Computed values

C8H14B2F8N2 [P21/c, No. 14] by r²SCAN+rVV10 → formation energy -1.02 eV/atom
Ca3NiMnO6 [R-3c, No. 167] by GW (G0W0 from r²SCAN) → theoretical band gap 3.63 eV
C24H30N4O6P2 [P-1, No. 2] by r²SCAN+rVV10 → distance to the next valence band 0.00 eV
La2IrZn2 [C2/m] by r2SCAN meta-GGA → plasma frequency 3.16 eV, rms Fermi velocity 3.76 ×10⁵ m/s, resistivity times mean free path 19.8 ×10⁻¹⁶ Ω m², lowest plasma frequency 2.73 eV, highest plasma frequency 3.74 eV, resistivity times mean free path along best axis 14.2 ×10⁻¹⁶ Ω m²